Simulation summary

| Formula | Symmetry | System | Functional | Remark | Result | experiment |
|---|---|---|---|---|---|---|
| Ti2Pd3 | Cmcm | - | DFT (r2SCAN) | - | Wulff shape elongation 1.05; flatness of the equilibrium crystal shape 1; area fraction of the dominant facet family in the Wulff shape 27 %; surface energy weighted by Wulff facet area fractions 1.84 J m⁻²; E$_{form}$ (5 nm NP) -0.390 eV per atom; degree of sphericity of the equilibrium crystal habit 0.94 | - |
| Cs$_{3}$AuSn$_{4}$ | Pmmn, #59 | - | hybrid DFT (HSE06) | - | computed direct gap E$_{g}$^dir 1.23 eV; computed band gap including spin-orbit coupling 1.02 eV | - |
| Ru2CrSi | Fm-3m | - | DFT (r2SCAN) | - | magnetic moment 0.00 Bohr magnetons per atom | - |
| YNiAg(0 1 0) surface | Cmcm, #63 | NSP calculation | DFT (r2SCAN) | - | vacuum work function 3.94 eV | - |
| Ta2Pd9Ag | I4/mmm | (001) surface | DFT (r2SCAN) | - | surface energy σ 1.37 J m⁻² | - |
| yttrium orthoborate | P2$_{1}$/c, #14 | - | r²SCAN+rVV10 | - | formation enthalpy -3.40 eV per atom | - |
| Zn$_{2}$AlO$_{2}$N(1 1 0) surface | Pca2$_{1}$, #29 | - | DFT (r2SCAN) | - | surface energy σ 1.44 J m⁻² | - |
| Ti$_{2}$CN | P4/mmm, #123 | dilute solid solution of chromium | DFT (r2SCAN) | - | Cr solution energy E$_{sol}$ 0.34 eV; solution energy of Cr at the solubility limit 0.34 eV; relaxation volume of the Cr solute -1.7 Å3 | - |
| orthorhombic dinickel germanide | - | - | DFT (r2SCAN) | - | RMS Fermi velocity v$_{F}$,rms 3.78 10⁵ m/s; ħω_p,a 4.23 eV; b-axis plasma energy ħω_p 4.27 eV; Drude plasma frequency for E ∥ c 3.96 eV | - |
| Mg2CdZnS4 | I-42m | - | r²SCAN+rVV10 | - | density ρ 3.31 g cm⁻³; energy relative to competing phases 36 meV atom⁻¹; crystal binding energy relative to isolated atoms 3.62 eV per atom | - |
| AgPbBr$_{3}$(0 2 1) surface | Cmcm, #63 | - | r²SCAN+rVV10 | may be polar | surface energy σ 0.50 J m⁻² | - |
| Ga3SiCN3 | P3m1 | - | hybrid DFT (HSE06) | - | computed direct gap E$_{g}$^dir 3.48 eV; computed band gap including spin-orbit coupling 3.47 eV | - |
| La$_{2}$Ni$_{4}$CuGe$_{3}$(0 0 1) surface | P4mm, #99 | slab: large | DFT (r2SCAN) | - | adsorption energy of H$_{2}$O calculated with the r²SCAN functional -0.68 eV; adsorption energy of NH$_{3}$ calculated with the r²SCAN functional -0.62 eV; r2SCAN adsorption energy difference (H$_{2}$O minus NH$_{3}$) -0.055 eV | - |
| Y$_{16}$Al$_{15}$RuO$_{48}$(1 $\bar{1}$ 1) surface | P$\bar{1}$, #2 | - | DFT (r2SCAN) | - | surface energy σ 1.65 J m⁻² | - |
| KPt$_{4}$Si$_{4}$(1 0 0) surface | I422, #97 | - | DFT (r2SCAN) | - | surface energy σ 1.02 J m⁻² | - |
| Sc$_{2}$Te$_{5}$O$_{13}$ | P$\bar{1}$, #2 | - | the study of doping limits (r²SCAN+rVV10, against HSE06's band edges) | - | n-type doping limit below the conduction band minimum 1.49 eV; E$_{pin}$(p-type) − E$_{VBM}$ 1.14 eV | - |
| HgRh$_{2}$S$_{4}$(1 0 0) surface | Fd$\bar{3}$m, #227 | - | DFT (r2SCAN) | may be polar | surface energy σ 0.89 J m⁻² | - |
| ferberite (ferrous tungstate) | - | - | r²SCAN+rVV10 | - | formation enthalpy -2.08 eV per atom | formation enthalpy -276 kcal/mol (298 K) |
| Cs$_{3}$Ca$_{2}$Cl$_{7}$(0 0 1) surface | I4/mmm, #139 | - | r²SCAN+rVV10 | - | VBM depth below vacuum 6.58 eV | - |
| Zr$_{7}$TiO$_{16}$ | P1, #1 | - | HSEsol | - | mean atomic volume 10.9 Å3/atom | - |
| LiTl$_{7}$Ti$_{8}$W$_{8}$O$_{40}$F$_{8}$ | Cm, #8 | - | r²SCANh | - | magnetic moment 0.00 Bohr magnetons per atom | - |
| Ca$_{2}$Pd$_{4}$Ga$_{3}$(0 2 1) surface | Cmce, #64 | - | RPBE | - | ΔE_H (RPBE) -0.27 eV; ΔE_S (RPBE) -1.531 eV; RPBE adsorption energy difference E$_{ads}$(H) − E$_{ads}$(S) 1.26 eV | - |
| Te$_{17}$Se$_{12}$ | P1, #1 | - | hybrid DFT (HSE06) | - | computed band-gap energy 0.74 eV | - |
| Zr$_{2}$O(0001) surface | P312, #149 | - | the study of adsorption in HSE06+D4 (starting from r²SCAN's structures) | on one of two sides that nearly tie | HSE06+D4 adsorption energy of hydrogen -1.19 eV | - |
| HfZr$_{4}$O(4 0 $\bar{1}$) surface | C2/c, #15 | - | DFT (r2SCAN) | - | surface energy σ 2.01 J m⁻² | - |
| La2O(CN2)2 | C2/c | - | hybrid DFT (HSE06) | - | computed direct gap E$_{g}$^dir 4.75 eV; computed band gap including spin-orbit coupling 4.53 eV | - |
| V$_{5}$Ga$_{2}$C$_{3}$ | R$\bar{3}$m, #166 | dilute solid solution of germanium | DFT (r2SCAN) | - | enthalpy of solution of Ge substituting for C 4.03 eV; E$_{sol}$(Ge_C) at the solubility limit 4.03 eV; change in supercell volume on replacing one carbon atom with germanium 12.7 Å3 | - |
| Hf$_{2}$CoIn | Fm$\bar{3}$m, #225 | - | r²SCAN+rVV10 | - | modulus of elasticity in shear 49 GPa; elastic modulus 131 GPa | - |
| chalcopyrite silver selenogallate | - | - | DFT (r2SCAN) | - | modulus of elasticity in shear 17 GPa; elastic modulus 47 GPa | - |
| Tl$_{2}$CaSe$_{2}$ | Ibam, #72 | - | r²SCAN+rVV10 | - | magnetic moment 0.00 Bohr magnetons per atom | - |
| D022 NbNi$_{3}$(1 1 2) surface | - | NSP calculation | DFT (r2SCAN) | - | surface energy σ 2.41 J m⁻² | - |
| tetragonal SrHfO3 | I4/mcm | - | DFT (r2SCAN) | - | magnetic moment 0.00 Bohr magnetons per atom | - |